First-principles data

When Ag at an interstitial site (Ag<sub>i</sub>) in ordered inverse spinel SnZn<sub>2</sub>O<sub>4</sub> (P4<sub>1</sub>22, #91) (chemical potentials referenced to the elemental phases) is calculated with HSE (remark: a lower state may be missing; the guest may have taken a host atom's site; not checked against measurements), the defect formation energy at the valence band maximum (q = +3) is -0.51 eV.
When Ba on Hf's site next to Ta on Hf's site in monoclinic HfO2 (P21/c) (net spin 1 μB at charge -2 and 2 μB at charge -3) is calculated with DD-r²SCAN (remark: the spin is unsure; the pair isn't bound at some charges; the host also self-traps holes; such values missed their lab check), the E<sub>em</sub> for hole capture at q = -3 (vertical, if radiative) is 5.19 eV.